Calculated properties

crystal, functional, remark, result
orthorhombic SiSe2(100) with a rhombohedral MoS2(0001) overlayer, r2SCAN+rVV10, -, ideal work of separation 0.155 J m-2; shortest nearest-neighbour distance across the interface 3.39 angstrom; dipole potential step across the interface 0.129 eV
cubic ZrO2(111) with a tetragonal TiAl(101) overlayer, r2SCAN+rVV10, this method failed a lab check: work of separation, ideal work of separation 1.77 J m-2
cubic BeSe(100) with an orthorhombic Rb2PtS2(001) overlayer, r2SCAN+rVV10, -, dipole potential step across the interface -3.02 eV
two-layer AuTeI slab, r2SCAN+rVV10, this method failed a lab check: normal stiffness, out-of-plane interlayer force constant per unit area 34.1 GPa/nm